bare Mo(110) surface, S atom (in C4H4S; bonded to C, and to 2 Mo of the surface) of reacted thiophene (rearranged), coverage 0.89 × 10¹⁴ cm⁻² / PBEsol ΔSCF on r2SCAN+rVV10 geometries (remark: not checked against measurements; other products may be lower) / core-level S 2p3/2 binding-energy shift (relative to S bonded to 2 C in gaseous thiophene, after adding the adsorbate-free surface's work function): -2.68 eV
Al2O3 (amorphous, 7.2 surface OH per nm²), S atom (bonded to H and C, and to Al of the surface) of intact adsorbed MeSH, coverage 0.90 × 10¹⁴ cm⁻² / r2SCAN ΔSCF on r2SCAN+rVV10 geometries (remark: not checked against measurements; one small patch, and a learned potential made the glass; the surface is metastable, as it has a lower form) / core-level S 2p3/2 binding-energy shift (relative to S bonded to H and C in gaseous MeSH): 0.16 eV / initial-state part of the S 2p3/2 shift (relative to S bonded to H and C in gaseous MeSH): 1.32 eV / final-state (screening) part of the S 2p3/2 shift (relative to S bonded to H and C in gaseous MeSH): -1.16 eV
bare Ir(111) surface, S atom (bonded to 3 Ir of the surface) of reacted H2S (split into S (on Ir) and 2 × H (on Ir)), coverage 0.98 × 10¹⁴ cm⁻² / r2SCAN ΔSCF on r2SCAN+rVV10 geometries (remark: not checked against measurements; other products may be lower) / work-function-corrected S 2p3/2 binding energy shift vs. S with 2 bonded H neighbours in H2S vapour (Φ of the adsorbate-free surface added): -2.55 eV / initial-state S 2p3/2 CLS vs S bonded to 2 H in H2S(g), after adding Φ of the adsorbate-free surface: 2.14 eV / core-hole screening part of ΔEB(S 2p3/2) relative to S coordinated by 2 H in H2S(g), with the adsorbate-free work function Φ added: -4.69 eV
clean Si(100)-p(2×2) with buckled dimers, S atom (bonded to H and C, and to Si of the surface) of intact adsorbed BuSH, coverage 0.85 × 10¹⁴ cm⁻² / HSE06 ΔSCF on r2SCAN+rVV10 geometries (remark: not checked against measurements) / core-level S 2p3/2 binding-energy shift (relative to S bonded to H and C in gaseous BuSH): 0.38 eV